Calculated properties

When the Ti_Co + C_i defect complex in Co (space group Fm-3m, cubic) (separated by 2.05 Å, 4 host atoms adjacent to both, 5 Co around C, 108-site supercell) is calculated with r2SCAN meta-GGA, the local magnetic moment on Ti is 0.41 μB and the local magnetic moment on C is 0.09 μB.